Calculated properties

r2SCAN meta-GGA run on additional H atom in a-Ru80P20, single cell, most stable site, neighbours Ru 1.87, 1.89, 1.97, 2.04, 2.05 Å (remark: a learned potential made the glass) finished: vibrational frequency of H in the fixed host (lowest of three modes) = 423 cm⁻¹, vibrational frequency of H in the fixed host (middle of three modes) = 851 cm⁻¹, vibrational frequency of H in the fixed host (highest of three modes) = 900 cm⁻¹